Computed values

elementary step CH3O* + * → HCHO* + H* on Mo(321) by harmonic transition-state theory on rev-vdW-DF2 (remark: this method missed its lab check on barriers) -> log₁₀ of the forward rate constant kf (s⁻¹) at 200 °C 6.2, log₁₀ of the forward rate constant kf (s⁻¹) at 300 °C 7.3, log₁₀ of the forward rate constant kf (s⁻¹) at 400 °C 8.1, common logarithm of the rate constant of the back reaction in s⁻¹ per site, at 300 °C and unit coverages 5.6
proton-assisted ligand exchange of aqueous [Zr(OH)4(H2O)2] with Br⁻ ([Zr(OH)4(H2O)2] + Br⁻ + H⁺ ⇌ [ZrBr(OH)3(H2O)2] + H2O) by PBE0-D3(BJ)/SMD//B3LYP-D4 with no outer waters and a literature proton hydration energy (remark: not checked against measurements, and ωB97M-V/SMD's mean absolute error on binding constants is 8.1 log units) -> base-10 logarithm of the equilibrium constant at 25 °C 9.3